DFT results

PBEsol predicts that niobium tantalum carbide (Nb<sub>4</sub>TaC<sub>4</sub>) in I4/m, no. 87 has a computed band gap of 0.0 eV.
HSE06 gives intermetallic TaRh<sub>2</sub>Al in P4/mmm, no. 123 a formation energy of -1.0 eV per atom.
r2SCAN gives iron cobalt boride (FeCo<sub>2</sub>B) in Pnma, no. 62 ((100) in-plane biaxial strain of +1%, no out-of-plane cell relaxation) a computed band gap of 0.0 eV.
r2SCAN gives intermetallic AgSn in Cmmm, no. 65 (remark: doubtful) a density of states within about 0.2 eV of the Fermi level of 0.404 states/eV per atom.
MACE-MPA-0 (machine-learned potential) predicts that intermetallic V<sub>2</sub>Fe<sub>3</sub>Co in P6<sub>3</sub>/mmc, no. 194 (remark: without LO-TO splitting) has a highest zone-center phonon frequency of 337 cm⁻¹.
HSE06 gives LiLu2NbO6 in P21/c a computed smallest direct gap of 5.309 eV.
rVV10 gives CS<sub>2</sub> in Cmce, no. 64 (at a pressure of 4 GPa) a volume of 20 Å³ per atom.
r2SCAN gives lead beryllium zinc selenide (PbBe<sub>2</sub>ZnSe<sub>4</sub>) in Pm, no. 6 a hole mass (harmonic mean over directions) of 0.577 m_e.
PBEsol+D3(BJ) gives C<sub>7</sub>H<sub>4</sub>Cl<sub>2</sub>Se in P2<sub>1</sub>/m, no. 11 (remark: doubtful) a hole mass (harmonic mean over directions) of 5.091 m_e.
HSE06 gives Ga<sub>3</sub>PAsSb in P3m1, no. 156 (uniaxial strain ε = -2% along [0001]) a computed smallest direct gap of 0.363 eV.
PBEsol gives intermetallic ScTiNi<sub>2</sub> in P4/mmm, no. 123 a density of states within about 0.2 eV of the Fermi level of 1.026 states/eV per atom and a mean Fermi velocity of 3.191 10⁵ m/s.
PET-OMat-S (machine-learned potential) predicts that intermetallic TiW<sub>2</sub>Mo<sub>4</sub>Al in R3m, no. 160 (uniaxial strain ε = -1% along [0001]) has a volume of 16 Å³ per atom.